Within r2SCAN, CeSn4As5 (R-3m, #166) (remark: the magnetic order is undecided) is found to have a largest atomic moment of 0.96 μB, a magnetisation of 0.05 T, a size of the spin polarisation at Fermi level of 30 % and a lead of parallel spins over the best other order of 1 meV per magnetic atom.

Within PBE force theorem, Monte Carlo, WMnB (Pnma, #62) (transition: Curie) is found to have a Curie temperature by the force theorem of 455 K.

La2NiTiO6 (P21/c) was studied in PBE, where its volume equals 12.4 Å³ per atom.

trigonal Bi2Ge2Te5 was studied in HSE06, where its theoretical band gap equals 0.00 eV.